First-principles data

compound, symmetry, system, method, remark, result
gaseous WF6(NMe3), -, name: hexafluoro(trimethylamine)tungsten, ωB97M-V without VV10//ωB97X-D3(BJ), -, electric dipole moment 5.83 D
gaseous GaMe(NHMe), -, name: methyl(methylamido)gallium, binary-encounter-Bethe (BEB) theory on Hartree-Fock orbitals with an ωB97M-V threshold, not checked against measurements, "k_iz (Maxwellian, T_e = 2 eV) 6.1e-16 m³/s; k_iz (Maxwellian, T_e = 3 eV) 3.5e-15 m³/s; k_iz (Maxwellian, T_e = 5 eV) 1.8e-14 m³/s; k_iz (Maxwellian, T_e = 10 eV) 8.4e-14 m³/s"
decomposition of surface-bound AlF3 to surface-bound AlF2 and fluorine adatom on Rh(211), -, -, RPBE//rev-vdW-DF2, this method puts whole depositions too far uphill, ΔE_rxn (species adsorbed separately) 0.42 eV
the reaction Hf(Cp)* → Hf* + (Cp)* on Hf/N-terminated HfN(100), -, -, harmonic transition-state theory on r2SCAN+rVV10//rev-vdW-DF2, "the same calculation in rev-vdW-DF2 missed its lab check on barriers; the program warned about an electronic state; the saddle has no imaginary mode on a rigid slab; close to its periodic image, so may depend on the cell's size; a much lower path may exist", log10 k_fwd (s⁻¹) at 200 °C -4.7; log10 k_fwd (s⁻¹) at 300 °C -1.7; log10 k_fwd (s⁻¹) at 400 °C 0.5; base-10 logarithm of the per-site reverse rate constant in s⁻¹ at 300 °C and unit coverages 7.1
amorphous In-Ga-Zn-O (In:Ga:Zn = 2:2:1), -, "In atom (bonded to 5 O; 2.78 Å from the defect) at interstitial H (charge -1; as a hydroxyl; nearest metals Zn at 2.6 Å, In at 2.7 Å, In at 2.8 Å, In at 3.0 Å and Ga at 3.2 Å)", DFT (r2SCAN), "not checked against measurements; a learned potential made the glass; metals trap two of the electrons, and in HSE06 such forms are almost never as stable as charge +1; includes a lasting rearrangement of the glass; without the cell's charged background, about 0.2 eV higher per unit of positive charge; with the core hole its sign may differ", In 1s BE shift (initial state only) vs. mean In BE of the defect-free film 0.06 eV; initial-state In 1s core-level shift (CLS) from the same atom's binding energy in the pristine structure 0.02 eV
TiAl3 (titanium trialuminide), I4/mmm, "vacancy-mediated migration of Hf, substitutional on the Al site, paired with V_Al", RPBE on r2SCAN geometries, the same calculation in r2SCAN missed its lab check; an upper bound, activation energy of diffusion at a fixed vacancy concentration 0.97 eV
cuprite (copper(I) oxide), -, Be_Cu defect, DFT (r2SCAN), -, "minimum Be–O interatomic distance in charge state +1 1.51 Å; Be displacement from the ideal lattice site, charge state +1 0.45 Å; minimum Be–O interatomic distance in charge state -1 1.56 Å; Be displacement from the ideal lattice site, charge state -1 0.32 Å"
amorphous InGaZnO4 (cooled at 270 K/ps), -, "O atom (neighbours Ga at 1.84 Å (which has 4 O), Ga at 1.86 Å (4 O), In at 2.18 Å (5 O)), defect-free, quenched sample 4, 1 eV broadening, energy scale calibrated to ZnO's measured peak", r2SCAN with a full core hole, not checked against measurements; a learned potential made the glass, O K-edge absorption cross section at the 1st of 2 peaks 0.99 Mb; O K-edge absorption cross section at the 2nd of 2 peaks 1.10 Mb
diamond cubic silicon, Fd-3m, "nearest-neighbor Ga_Si–Fe_i pair, charge 0, spin 3/2, about C3v symmetry, nucleus: Si with 3 Si at 2.35 to 2.39 Å, 1 Ga at 2.44 Å and 1 Fe at 2.69 Å, 2.69 Å from the atom with the most spin, mean of 3 alike", r2SCAN on HSE06 geometries, the isotropic part lacks core polarization, Fermi-contact hyperfine coupling a for silicon-29 -10.7 MHz; axial component b of the ²⁹Si hyperfine tensor (A∥ = a + 2b) -1.50 MHz
4H-silicon carbide, -, "nearest-neighbor V_Si–F_i pair, 4H polytype, charge 0, spin 3/2, on the hexagonal site of Si, about Cs symmetry, nucleus: C with 4 Si at 1.88 to 1.89 Å, 2.87 Å from the atom with the most spin, mean of 2 alike", PBEsol on HSE06 geometries, a state with opposed spins is lower; not HSE06's ground state, isotropic ¹³C hyperfine coupling constant 4.51 MHz; axial component b of the carbon-13 hyperfine tensor (A∥ = a + 2b) 1.53 MHz; ∫(ρ↑ − ρ↓) dV over the atom's Voronoi cell 0.043 electrons
bare Pt(111), -, "one impact of a neutral 14.3 eV Xe atom, incident at 45° from the normal, on a line that passes 1.53 Å from Pt at the top and 1.54 Å from Pt at the top, slab at 0 K, depths below the host's highest atom, negative above it", r2SCAN molecular dynamics, "one trajectory, not a mean", change in potential energy ΔU at t = 317.2 fs 2.02 eV
gas-phase ligand-exchange reaction AlF3 + SiH2Cl2 → AlHF2 + SiHCl2F, -, -, PBE0-D3(BJ)//ωB97X-D3(BJ), not checked against measurements, ΔH‡(298 K) relative to separated reactants on the singlet surface 23.3 kJ mol⁻¹